Calculated properties

Within r²SCAN, an O atom (bonded to 2 In and 1 Zn; 2.61 Å from the defect) at interstitial H (charge -1; as a hydroxyl; nearest metals Zn at 2.4 Å, In at 2.5 Å, Zn at 2.5 Å, Zn at 2.9 Å and Ga at 3.1 Å) in a-InGaZnO4 at a low density of 4.75 g/cm³ (remark: not checked against measurements; a learned potential made the glass; metals trap two of the electrons, and in HSE06 such forms are almost never as stable as charge +1; without the cell's charged background, about 0.2 eV higher per unit of positive charge; with the core hole its sign may differ) is found to have an initial-state O 1s core-level binding energy shift relative to the O average in the defect-free film of 0.09 eV and an initial-state O 1s core-level shift (CLS) from the same atom's binding energy in the pristine structure of 0.12 eV.